Calculated properties

Calculations on K2PaUS6 (P4/mmm) with r2SCAN+rVV10 shifted to the HSE06 gap yield a theoretical absorption onset relative to the band gap of 0.01 eV, a direct absorption edge (α = 10 μm⁻¹) of 1.87 eV, a direct contribution to the absorption coefficient at 589 nm of 20 per μm and an ideal solar cell efficiency η (thickness L = 0.5 μm, direct absorption) of 28.6 %.
With r2SCAN meta-GGA, we obtain for Ir2TiAl (P4/mmm) a DOS(E_F) (with SOC) of 0.43 per eV per atom and a binding energy per atom relative to free atoms (SOC included) of 6.26 eV per atom.